{"compound": "MgRh2Si", "space_group": "Cmcm, No. 63", "method": "r2SCAN+rVV10", "remark": "doubtful: it includes the strain energy of another functional's geometry", "formation energy per atom [eV per atom]": -0.74}
{"compound": "high-pressure δ-vanadium pentoxide", "system": "substitutional Bi on the vanadium site, 1 in 8", "method": "r2SCAN", "ΔE_sub [eV]": 6.22}
{"compound": "TiMnSb", "space_group": "P4/nmm, No. 129", "method": "MS-PBEl", "remark": "doubtful: it includes the strain energy of another functional's geometry", "formation energy per atom [eV per atom]": -0.30}
{"compound": "(10-10) MnFeSi surface", "space_group": "P-62m, No. 189", "system": "16.4 Å film", "method": "HSE06", "remark": "doubtful: it includes the strain energy of another functional's geometry", "specific surface energy [J m⁻²]": 1.94}
{"compound": "Ta2VO6", "space_group": "P42/mnm", "system": "Cu substituting for Ta, 1 in 8", "method": "r2SCAN", "remark": "not the ground state", "a-axis length [Å]": 4.709, "c lattice constant [Å]": 9.147, "average distance from the impurity site to the 6 nearest atoms [Å]": 2.136, "ΔV_atom/V_atom [%]": -2.240}
{"compound": "ThIrAl", "space_group": "P31m", "system": "Ru substituting for Ir (next to 3 Al and 6 Th), 1 in 9", "method": "HSE06", "near-Fermi-level density of states (DOS, window half-width ≈ 0.4 eV) [states/eV per atom]": 0.480}
{"compound": "(100) orthorhombic SrNbO3 surface", "system": "5.7 Å film", "method": "r2SCAN+rVV10", "electron work function [eV]": 2.53}
{"compound": "Cu2CdIn2Se5", "space_group": "Cm", "method": "PBEsol", "lowest optical-branch frequency at the BZ center (negative for an imaginary mode) [cm⁻¹]": 35.80}